First-principles data

With DFT-LDA, we obtain for GaAsO4 (C2221) a computed bandgap energy of 3.43 eV.

Calculations on Ga5BN6 (P3m1) with HSE06 hybrid DFT yield a computed bandgap energy of 3.32 eV.

Calculations on Pb2TiBaO6 (P4mm) with DFT (PBEsol) yield a computed bandgap energy of 0.32 eV.

With HSE06 hybrid DFT, we obtain for Ga2NAs (P3m1) (+1% biaxial strain in the (11-20) plane) a computed bandgap energy of 0.00 eV.